Within DFT (PBEsol), monoclinic PbSn<sub>2</sub>ZnSe<sub>2</sub>S<sub>2</sub> (Cm) (remark: doubtful) is found to have a static dielectric constant κ of 34.1.
Within DFT (PBEsol), cubic Na<sub>6</sub>OTe<sub>2</sub> (Fm-3m) (remark: doubtful) is found to have a static dielectric constant κ of 15.6.